Q: What does DFT (r2SCAN) give for the (100) surface of Sc4CoRu3 (space group I4/mmm)?
A: The hydrogen adsorption energy calculated with the r²SCAN functional is -1.16 eV, the *CH3 adsorption energy ΔE from r2SCAN is -0.30 eV and the r²SCAN adsorption energy difference ΔE_H − ΔE_CH3 is -0.86 eV.

Q: What does DFT (r2SCAN) give for WNi2 (space group Immm)?
A: The hydrogen adsorption energy calculated with the r²SCAN functional is -0.85 eV, the oxygen adsorption energy calculated with the r²SCAN functional is -0.97 eV and the r2SCAN adsorption energy of H relative to that of O is 0.12 eV.

Task: estimate the DFT (r2SCAN) result for a (1 0 0) slab of AgTe3 (space group Im-3m, cubic).
Answer: hydrogen adsorption energy calculated with the r²SCAN functional 0.72 eV

Task: estimate the DFT (r2SCAN) result for a (1 1 0) slab of TiTa4Nb4 (space group I4/mmm, tetragonal).
Answer: hydrogen adsorption energy calculated with the r²SCAN functional -1.041 eV

Task: estimate the DFT (r2SCAN) result for a (1 0 0) slab of rocksalt LaS (space group Fm-3m, cubic).
Answer: hydrogen adsorption energy calculated with the r²SCAN functional 0.12 eV

Q: What does DFT (r2SCAN) give for a (10-11) slab of Ac3Rh2 (space group R-3, rhombohedral) (slab: large)?
A: The hydrogen adsorption energy calculated with the r²SCAN functional is -0.73 eV, the sulfur adsorption energy calculated with the r²SCAN functional is -3.351 eV and the r2SCAN adsorption energy of H relative to that of S is 2.62 eV.

Task: estimate the DFT (r2SCAN) result for Hf5C4O (space group C2/m, monoclinic) (slab: large).
Answer: hydrogen adsorption energy calculated with the r²SCAN functional -0.19 eV

Task: estimate the DFT (r2SCAN) result for a (1 0 1) slab of ZrHg (space group P4/mmm, tetragonal).
Answer: hydrogen adsorption energy calculated with the r²SCAN functional -0.82 eV

Q: What does DFT (r2SCAN) give for a (1 3 0) slab of Zr3AlN (space group Cmcm, orthorhombic)?
A: The hydrogen adsorption energy calculated with the r²SCAN functional is -1.323 eV.

Task: estimate the DFT (r2SCAN) result for a (1 1 2) slab of SmFe2SiC (space group Cmcm, orthorhombic).
Answer: hydrogen adsorption energy calculated with the r²SCAN functional -1.006 eV, *CO adsorption energy ΔE from r2SCAN -2.43 eV and r²SCAN adsorption energy difference ΔE_H − ΔE_CO 1.42 eV

Q: What does DFT (r2SCAN) give for a (1 1 0) slab of full-Heusler ScNi2Sn (slab: large)?
A: The hydrogen adsorption energy calculated with the r²SCAN functional is -0.94 eV, the *CO adsorption energy ΔE from r2SCAN is -2.14 eV and the r²SCAN adsorption energy difference ΔE_H − ΔE_CO is 1.20 eV.

Q: What does DFT (r2SCAN) give for a (1 1 0) slab of LaCoNi4 (space group Cmmm, orthorhombic)?
A: The hydrogen adsorption energy calculated with the r²SCAN functional is -1.036 eV.

Q: What does DFT (r2SCAN) give for a (1 0 0) slab of Ba3Ir2Ga (space group P21/c, monoclinic)?
A: The hydrogen adsorption energy calculated with the r²SCAN functional is -0.777 eV.

Task: estimate the DFT (r2SCAN) result for a (10-10) slab of Zr5Ga4 (space group P63/mcm, hexagonal).
Answer: hydrogen adsorption energy calculated with the r²SCAN functional -1.26 eV

Q: What does DFT (r2SCAN) give for a (1 1 0) slab of MgRu2O6 (space group P42/mnm, tetragonal) (slab: large)?
A: The hydrogen adsorption energy calculated with the r²SCAN functional is -2.189 eV.

Q: What does DFT (r2SCAN) give for a (10-10) slab of Hf2TiN (space group P63/mmc, hexagonal) (slab: large)?
A: The hydrogen adsorption energy calculated with the r²SCAN functional is -1.35 eV, the sulfur adsorption energy calculated with the r²SCAN functional is -4.40 eV and the r2SCAN adsorption energy of H relative to that of S is 3.06 eV.

Q: What does DFT (r2SCAN) give for the (130) surface of Pd3Ge2 (space group Cmcm)?
A: The hydrogen adsorption energy calculated with the r²SCAN functional is -0.17 eV.

Q: What does DFT (r2SCAN) give for the (110) surface of TaMnRu2 (space group Fm-3m) (slab: large)?
A: The hydrogen adsorption energy calculated with the r²SCAN functional is -0.91 eV, the *CO adsorption energy ΔE from r2SCAN is -2.339 eV and the r²SCAN adsorption energy difference ΔE_H − ΔE_CO is 1.43 eV.

Q: What does DFT (r2SCAN) give for a (0 0 1) slab of post-perovskite CaRhO3?
A: The hydrogen adsorption energy calculated with the r²SCAN functional is -1.57 eV, the *CH3 adsorption energy ΔE from r2SCAN is -0.46 eV and the r²SCAN adsorption energy difference ΔE_H − ΔE_CH3 is -1.11 eV.

Task: estimate the DFT (r2SCAN) result for Ta3W13 (space group Amm2).
Answer: hydrogen adsorption energy calculated with the r²SCAN functional -1.06 eV, chlorine adsorption energy calculated with the r²SCAN functional -2.33 eV and r2SCAN adsorption energy of H relative to that of Cl 1.27 eV

Task: estimate the DFT (r2SCAN) result for ZrTa2Al4 (space group I4/mmm, tetragonal).
Answer: hydrogen adsorption energy calculated with the r²SCAN functional -0.74 eV, *OH adsorption energy ΔE from r2SCAN -1.762 eV and r²SCAN adsorption energy difference ΔE_H − ΔE_OH 1.02 eV

Q: What does DFT (r2SCAN) give for a (1 0 2) slab of Mn2FeCoP2 (space group Pmc21, orthorhombic)?
A: The hydrogen adsorption energy calculated with the r²SCAN functional is -0.78 eV, the oxygen adsorption energy calculated with the r²SCAN functional is -0.46 eV and the r2SCAN adsorption energy of H relative to that of O is -0.32 eV.

Task: estimate the DFT (r2SCAN) result for a (1 1 0) slab of Li2Rh3B2 (space group Pbam, orthorhombic).
Answer: hydrogen adsorption energy calculated with the r²SCAN functional -0.88 eV, sulfur adsorption energy calculated with the r²SCAN functional -2.658 eV and r2SCAN adsorption energy of H relative to that of S 1.78 eV

Q: What does DFT (r2SCAN) give for the (11-23) surface of Zr3N (space group R-3c)?
A: The hydrogen adsorption energy calculated with the r²SCAN functional is -1.522 eV.

Q: What does DFT (r2SCAN) give for a (1 0 1) slab of RaPd2Sb (space group Pnma, orthorhombic)?
A: The hydrogen adsorption energy calculated with the r²SCAN functional is -0.70 eV, the *CO adsorption energy ΔE from r2SCAN is -1.772 eV and the r²SCAN adsorption energy difference ΔE_H − ΔE_CO is 1.07 eV.

Task: estimate the DFT (r2SCAN) result for a (0001) slab of 1T-TiSe2 (space group P-3m1, trigonal).
Answer: hydrogen adsorption energy calculated with the r²SCAN functional 0.79 eV

Q: What does DFT (r2SCAN) give for a (2 0 -1) slab of MoGeAs (space group C2/m, monoclinic)?
A: The hydrogen adsorption energy calculated with the r²SCAN functional is -0.37 eV, the nitrogen adsorption energy calculated with the r²SCAN functional is 0.13 eV and the r2SCAN adsorption energy of H relative to that of N is -0.501 eV.

Task: estimate the DFT (r2SCAN) result for the (10-10) surface of Zr6RuBi2 (space group P-62m).
Answer: hydrogen adsorption energy calculated with the r²SCAN functional -1.328 eV

Q: What does DFT (r2SCAN) give for a (1 1 1) slab of FePd2Au (space group P4/mmm, tetragonal) (slab: large)?
A: The hydrogen adsorption energy calculated with the r²SCAN functional is -0.47 eV, the *CO adsorption energy ΔE from r2SCAN is -1.441 eV and the r²SCAN adsorption energy difference ΔE_H − ΔE_CO is 0.98 eV.

Q: What does DFT (r2SCAN) give for a (1 0 0) slab of Zr3BiN (space group Pm-3m, cubic) (slab: large)?
A: The hydrogen adsorption energy calculated with the r²SCAN functional is -0.56 eV, the sulfur adsorption energy calculated with the r²SCAN functional is -3.87 eV and the r2SCAN adsorption energy of H relative to that of S is 3.30 eV.

Q: What does DFT (r2SCAN) give for a (1 0 0) slab of La2RhAu (space group P21/m, monoclinic)?
A: The hydrogen adsorption energy calculated with the r²SCAN functional is -0.93 eV, the *CO adsorption energy ΔE from r2SCAN is -2.095 eV and the r²SCAN adsorption energy difference ΔE_H − ΔE_CO is 1.16 eV.

Task: estimate the DFT (r2SCAN) result for a (2 1 1) slab of YPd4Si2 (space group P42/mnm, tetragonal).
Answer: hydrogen adsorption energy calculated with the r²SCAN functional -0.47 eV, *CO adsorption energy ΔE from r2SCAN -1.606 eV and r²SCAN adsorption energy difference ΔE_H − ΔE_CO 1.14 eV